{"compound": "orthorhombic BiSbS2I2", "space_group": "Pmc21, no. 26", "system": "two-dimensional structure, 1 monolayer", "method": "HSE06@PBE", "IP [eV]": 6.7}
{"compound": "trigonal ordered Ga0.5Al0.5N", "space_group": "P3m1, no. 156", "system": "(11-20) surface, d_slab = 6.3 Å", "method": "DFT-PBE", "IP [eV]": 5.9}
{"compound": "RbBiO2", "space_group": "C2/c", "system": "(001) surface, 12.6 Å film", "method": "DFT-PBE", "IP [eV]": 4.3}
{"compound": "rhombohedral ordered AlP0.5As0.5", "space_group": "R3m, no. 160", "system": "(11-20) surface, d_slab = 7.9 Å", "method": "PBE+D3(BJ)", "IP [eV]": 5.4}
{"compound": "Bi2Te2Se", "space_group": "R-3m", "system": "sheet, 3 layers", "method": "PBE+D4", "IP [eV]": 5.0}
{"compound": "GeSb2Se2Te2", "system": "neutral vacancy on the Se sublattice (next to 3 Sb) in a sheet, supercell size: 28 atoms", "method": "rVV10", "remark": "doubtful", "IP [eV]": 5.9}
{"compound": "InGaS2", "space_group": "P-3m1", "system": "sheet, 3 layers", "method": "HSE06@PBE", "remark": "doubtful", "IP [eV]": 6.2}
{"compound": "clausthalite (PbSe)", "system": "(001) surface, d_slab = 9.3 Å", "method": "DFT-PBE", "IP [eV]": 4.6}
{"compound": "rhombohedral RbAsF6", "space_group": "R-3, no. 148", "system": "(11-20) surface, d_slab = 7.6 Å", "method": "PBEsol+D3(BJ)", "IP [eV]": 9.4}
{"compound": "rutile SnO2", "space_group": "P42/mnm, no. 136", "system": "(110) surface, d_slab = 10.2 Å", "method": "r2SCAN+D3(BJ)", "IP [eV]": 7.6, "lab value": "SnO2 (P42/mnm): ionisation energy = 7.9 eV"}
{"compound": "CsHF2", "system": "(100)-oriented slab, film thickness ~9 Å, plane indexed on the ordered lattice", "method": "hybrid DFT (HSE06)", "IP [eV]": 9.1}
{"compound": "monoclinic PtPdSe4", "space_group": "P21/c, no. 14", "system": "(010) surface, d_slab = 11.8 Å", "method": "DFT (r2SCAN)", "IP [eV]": 4.7}
{"compound": "Pb3SnO4", "space_group": "Pm", "system": "sheet, 2 layers", "method": "DFT (LDA)", "remark": "doubtful", "IP [eV]": 5.2}
{"compound": "rhombohedral ordered Cd0.5Zn0.5Se0.5Te0.5", "space_group": "R3m, no. 160", "system": "(11-20) surface, d_slab = 8.6 Å", "method": "HSE06@PBE", "IP [eV]": 6.0}
{"compound": "HfZrO4", "space_group": "Cmmm", "system": "(010) surface, 13.8 Å film", "method": "DFT-PBEsol", "IP [eV]": 7.3}
{"compound": "monoclinic LiBiCl4", "space_group": "C2/m, no. 12", "system": "two-dimensional structure, 1 monolayer", "method": "HSE06@PBE", "IP [eV]": 8.1}